First-principles data

We ran GAM on the (11-20) surface of KPZn [P6_3/mmc] (t_film = 8.1 Å) and found that its conduction band minimum below the vacuum level is 2.36 eV.
When the (110) surface of BRh2Zn [Cmcm] (t_film = 11.2 Å) is calculated with HISS, the density of states N(E) averaged over approximately E_F ± 0.2 eV is 0.251 states/eV per atom.
When a two-dimensional structure of Cu2MoSe4 [I-42m] (thickness 1 layer) is calculated with rVV10, the IP is 5.29 eV.
We ran TM on Ca substituting for Te in TeO3 [R-3c] (1 in 8) and found that its substitution energy is 2.96 eV.
When the (110) surface of lithium cadmium borate [P-1] (t_film = 13.1 Å) is calculated with PBEsol, the theoretical minimum vertical band gap is 2.360 eV.
When Pt incorporated on the Rh sublattice (Pt_Rh) (next to 10 Ir and 2 Rh) in Ir5Rh3 [Cmmm] (1 in every 12 substituted) is calculated with r2SCAN+SOC (remark: doubtful: it includes the strain energy of another functional's geometry), the substitution energy is 0.34 eV.
We ran r2SCAN+rVV10 on Co7V3 [C2/m] and found that its formation energy per atom is -0.01 eV per atom.
We ran r2SCAN on Ba3GaGe6Pd3Si2 [Fmm2] and found that its volumetric mass density is 6.701 g/cm3, its average nearest-neighbor distance ⟨d_NN⟩ is 2.710 angstrom, its lattice parameter a is 6.426 angstrom, its unit-cell parameter b is 19.39 angstrom, its c is 10.29 angstrom and its average nearest-neighbor distance around Si (CN = 5) is 2.624 angstrom.
When the (010) surface of LaTl5Te4 [C2/m] (9.2 Å film) is calculated with PBEsol, the IP is 4.32 eV.
We ran SevenNet-l3i5 (machine-learned potential) on Cu2Rb2S4Zr [C2/m] and found that its softest optical mode frequency at q = 0 (negative if unstable) is 33.90 cm⁻¹.
When Ag2Pd9Sn [P4/mmm] is calculated with PBEsol+DMFT, the largest lasting magnetic moment of any d shell in the paramagnetic regime is 0.086 μ_B and the largest instantaneous d-shell magnetic moment is 0.687 μ_B.
We ran PBEsol on Mo incorporated on the Zn sublattice (Mo_Zn) in zinc orthosilicate-II (1 in every 16 substituted) and found that its total spin magnetic moment of the cell is 3.926 μ_B.
We ran HSE03 on the (001) surface of AuNiSn2 [Pmmn] (t_film = 9.0 Å) and found that its theoretical bandgap is 0.00 eV.
When Zr2Al [Cmcm] is calculated with r2SCAN, the volume per atom is 20.6 Å³ per atom.
When P incorporated on the O sublattice (P_O) (4-fold site) in calcium metagermanate perovskite [Pnma] (1 in every 24 substituted) is calculated with HSE06, the substitution energy is 7.84 eV.
We ran PBEsol on ordered AlAs0.2Sb0.8 [Imm2] and found that its theoretical bandgap is 0.91 eV.